Within HSE06-D3(BJ)//r2SCAN+rVV10, a neutral O atom on N's site in clean GaN(101̄0) under +3.0% biaxial strain (surface cell area 1.40 nm²) (remark: r2SCAN+rVV10 missed its lab check; includes a rearrangement of the surface; its electronic state is in doubt; may include the trapping of the dopant's carrier) is found to have a segregation energy from the sixth atomic layer to the fourth atomic layer (negative if favourable) of -0.12 eV.